Simulation summary

We ran PET-OMat-S (machine-learned potential) on the hafnium zirconium titanium nitride HfZrTi2N4 in P4/mmm (remark: without LO-TO splitting) and found that its highest-frequency Γ mode without LO–TO splitting is 588 cm^-1.